First-principles data

We ran ωB97X-D3(BJ) on the transition state of the gas-phase ligand exchange RuOF4 + SiH2I2 → RuOF3I + SiH2FI (singlet path) and found that its Ru-F distance (breaking bond) is 1.97 Å, its Ru-F Mayer bond order (breaking bond) is 0.53, its Si-I distance (breaking bond) is 2.53 Å, its Si-I Mayer bond order (breaking bond) is 0.85, its Ru-I distance (forming bond) is 2.70 Å and its Ru-I Mayer bond order (forming bond) is 0.75.